Task: estimate the LDA (VWN) result for Al$_{2}$Cu$_{2}$Ti [R$\bar{3}$m] (remark: doubtful: it includes the strain energy of another functional's geometry).
Answer: mixing energy relative to TiCu$_{4}$ and TiAl$_{4}$ in the I4/m structure -21.47 meV atom⁻¹